r2SCAN gives bulk BP (F-43m) in which Si substitutes for 3.12% of the B (N_Si = 1.3×10²¹ cm⁻³) (regularly spaced neutral dopants, constrained to the pristine r2SCAN cell, no SO coupling) (remark: the same calculation in HSE06 missed its lab check) a Fermi level position above the VBM of 1.639 eV, an electron optical mass of 0.422 mₑ and an unscreened plasma energy ħω_p of 2.09 eV.